Computed values

When interstitial H in magnesium selenate in Pnma, orthorhombic is calculated with r²SCAN with HSE06 band edges, the ZPL energy for hole capture by the 0 charge state is 3.28 eV, the E_rel (h⁺ capture at q = 0) is 2.14 eV, the avg. phonon energy (h⁺ capture at q = 0) is 41 meV, the lower-bound Huang-Rhys factor for capture of a hole by the defect with charge 0 is 51.7, the classical barrier height Eb for nonradiative h⁺ capture at q = 0 is 0.15 eV and the peak emission energy Eem for hole capture at charge 0 (if radiative) is 1.14 eV.
When a (10-10)-oriented surface of Sc4SbS3 in P63/mmc, hexagonal (Sc2SbS2 termination above Sc4S2) is calculated with DFT (r2SCAN), the Δz of surface Sc (positive away from the slab center) is -0.41 Å, the Δz of surface Sb (positive away from the slab center) is 0.33 Å and the Δz of surface S (positive away from the slab center) is -0.01 Å.
We ran r²SCAN with HSE06 band edges on F on Se's site in GeIrSe in P21 (site 2a at 0.34 0.26 0.94) and found that its unpaired electron count at charge +1 is 0.00, its unpaired electron count at charge 0 is 1 and its unpaired electron count at charge -1 is 0.00.
We ran DFT (r2SCAN) on the (011) surface of BiRhO3 in Pnma (ending in half a plane of Rh over O and Bi, from the bulk band edges) and found that its ionization potential (IP) is 4.30 eV.
We ran r²SCAN+rVV10 on the (112) surface of CdZnTe2 in P-4m2 (ending in Te over CdZn, from the bulk band edges) and found that its EA is 4.01 eV.
We ran r²SCAN+rVV10 with HSE06 band edges on interstitial O in In2MoO4(TeO3)2 in P21/c, monoclinic (defect formation energy minimized over growth conditions) and found that its formation energy at the VBM for charge state +2 is 0.41 eV, its formation energy at the VBM for charge state +1 is 2.08 eV, its formation energy at the VBM for charge state 0 is 2.94 eV, its formation energy at the VBM for charge state -1 is 5.36 eV and its formation energy at the VBM for charge state -2 is 7.29 eV.
We ran r²SCAN with HSE06 band edges on a C substitutional on O in calcium tetraborate in Pmn21, orthorhombic (site multiplicity 4, Wyckoff letter b, coordinates 0.23, 0.86, 0.66) (remark: further charges may be stable) and found that its emission bandwidth at 300 K for hole capture by a center of charge -2 is 0.91 eV.
When Mg on the Si site in low clinoenstatite magnesium metasilicate (reduced coordinates (0.05, 0.16, 0.82), position 4e) is calculated with r²SCAN with HSE06 band edges, the unpaired electron count at charge +2 is 2, the unpaired electron count at charge +1 is 1, the unpaired electron count at charge 0 is 0.00, the unpaired electron count at charge -1 is 1 and the unpaired electron count at charge -2 is 0.00.